Computed values

## clean Si(111)-(2×2) adatom–rest-atom surface, C atom (bonded to 2 C and N) of intact adsorbed aniline, coverage 0.65 per nm²
r2SCAN ΔSCF on r2SCAN+rVV10 geometries results
remark: not checked against measurements; the real surface's full reconstruction is left out
C 1s binding energy minus that of C attached to N and 2 C in gas-phase C₆H₅NH₂: -1.23 eV
initial-state part of the C 1s shift (relative to C bonded to N and 2 C in gaseous aniline): 0.79 eV
final-state (screening) part of the C 1s shift (relative to C bonded to N and 2 C in gaseous aniline): -2.02 eV

## clean TiN(100), surface Ti atom (bonded to 5 N, and to Si of the adsorbate; 0.1 Å below the adsorbate-free surface's top heavy atom) beside reacted SiI4 (split into I3Si (on Ti) and I (on Ti)), coverage 0.86 per nm²
r2SCAN ΔSCF on r2SCAN+rVV10 geometries results
remark: its lab check passed, but had no case like this; its calibration, in a metal, may not carry over; other products may be lower
Ti 2p3/2 binding energy (referenced to the Fermi level, calibrated to one measured line): 454.74 eV

## additional yttrium atom in the amorphous Hf$_{41}$Si$_{11}$N$_{48}$ matrix, relaxed from the largest voids, mean over sites
DFT (r2SCAN) results
remark: a learned potential made the glass
Bader charge of Y at the transition state of the easiest hop: 1.79 e
QTAIM atomic volume of Y at the saddle point of the hop with the smallest migration barrier: 14.1 Å3
magnetic moment of Y at the saddle point of the jump with the lowest migration barrier: 0 μ_B
minimum Y–neighbour separation at the saddle point of the most facile hop: 2.25 angstrom

## a-InGaO (In:Ga = 1:2), O atom (bonded to 3 Ga at 1.83 to 1.87 Å), defect-free, quenched sample 7
HSE06 on r2SCAN geometries results
remark: such values missed their lab check; a learned potential made the glass
C_Q(¹⁷O): 5.71 MHz

## Cl substitution for Si at the Si-terminated CoSi$_2$(111) ∥ N-terminated wurtzite AlN(000$\bar{1}$) CSL interface, substituting on the most compressed Si site, one solute atom per 1.10 nm², matched at 9:13 surface cells, rotated by 13.9°, AlN strained by 0.7% and 0.7%
DFT (r2SCAN) results
remark: not checked against measurements; an idealized interface, with no sites tried inside the AlN; may not be fully relaxed
segregation energy relative to a substitutional site in bulk CoSi$_2$ (negative = favorable segregation): -0.08 eV

## reconstructed amorphous Al$_2$O$_3$ with OH, plus 5.4 HF per nm², recoil ejection of AlF2 from the surface, kick along the outward normal to the group AlF2 as a whole, which has 2 Al-O and 1 Al-F bonds to the surface and whose Al lies 1.29 Å below the highest atom, 1.11 nm² cell at 0 K, one trajectory after a recoil of 10.2 eV, the departing fragment being the kicked atoms with any ligands that hung on them, less any that have broken away
r2SCAN molecular dynamics results
remark: may be off, as the trajectory didn't conserve energy well; a learned potential made the glass
normal kinetic energy of the departing fragment at 10.3 fs: 8.84 eV
normal kinetic energy of the departing fragment at 20.8 fs: 6.68 eV
normal kinetic energy of the departing fragment at 32.8 fs: 4.47 eV
normal kinetic energy of the departing fragment at 47.8 fs: 2.69 eV
normal kinetic energy of the departing fragment at 65.8 fs: 2.04 eV
normal kinetic energy of the departing fragment at 98.17 fs: 0.29 eV

## MoO$_2$F$_2$* dissociation to MoO$_2$F* + F* on F/Mo(110) with an initial coverage of 10.7 F atoms/nm², 1.12 nm² cell
r2SCAN+rVV10//rev-vdW-DF2 results
remark: the same calculation in rev-vdW-DF2 missed its lab check on clean surfaces' barriers; the layer rearranges into a higher form than its reference, and a lower one may exist; the layer has a lower arrangement that the search missed; the saddle has no imaginary mode on a rigid slab; an earlier saddle may be higher; the top lies below the separated reactants or products
E$_{TS}$ − E$_{IS}$, with the adsorbed reactant as initial state: -0.04 eV

## Li_Ti in a-TiB$_2$, mean over sites
DFT (r2SCAN) results
remark: not checked against measurements; a learned potential made the glass; sites were chosen for an easy hop of the host's atom
E$_b$(solute–V_Ti), neighbouring pair, positive for attraction: 0.00 eV

## CoAl in Pm-3m, in compression along [111], other stresses relaxed
DFT (r2SCAN) results
ε$_{trans}$ along [1$\bar{1}$0] at ε$_{axial}$ = −0.8%: 0.1 %
ε$_{trans}$ along [1$\bar{1}$0] at ε$_{axial}$ = −2%: 0.4 %
ε$_{trans}$ along [1$\bar{1}$0] at ε$_{axial}$ = −4%: 0.7 %
ε$_{trans}$ along [1$\bar{1}$0] at ε$_{axial}$ = −6%: 1.1 %
ε$_{trans}$ along [1$\bar{1}$0] at ε$_{axial}$ = −8%: 1.4 %
ε$_{trans}$ along [1$\bar{1}$0] at ε$_{axial}$ = −10%: 1.8 %

## Be-doped antipolar orthorhombic Pbca Hf$_{0.5}$Zr$_{0.5}$O$_2$ with 3.12% Be on the cation sites and 1.56% charge-compensating O vacancies on the O sites, clamped to the polar phase's (001) plane at 0% biaxial strain, in its own lowest orientation, one quasi-random Zr16Hf15BeO63 cell
DFT (LDA) results
remark: not checked against measurements
shortest edge length of the pseudo-cubic unit cell: 4.971 angstrom
intermediate pseudocubic lattice parameter: 4.995 angstrom
largest of the three pseudocubic cell lengths: 5.191 angstrom

## H-doped cubic SrTiO$_3$ (Pm-3m) with 1.23% of the O sites substituted (6.2×10²⁰ cm⁻³), periodic array of neutral dopants, at the undoped r2SCAN lattice, no spin-orbit coupling
TASK on r2SCAN geometries results
remark: not checked against measurements
band velocity at the Fermi surface normalized to the undoped band's (corrected for the dopant array's band folding): 0.96
spectral weight retained by the unfolded band at E$_F$: 99 %
projection of the band onto H atoms at the Fermi surface: 0.0 %
projection of the pristine host band onto the atom the dopant replaces, at the Fermi surface: 0.0 %

## interstitial zinc near the interface between amorphous Al$_2$O$_3$ and the underlying amorphous InGa$_3$Zn$_2$O$_8$, 5.8 Å into the amorphous InGa3Zn2O8 from interface 1, bonded to 3 O at charge +2, Fermi level at the VBM of amorphous InGa3Zn2O8, against hcp Zn
DFT (r2SCAN) results
remark: one site in one model; not checked against measurements
defect formation energy E$_f$ for q = +2: -3.62 eV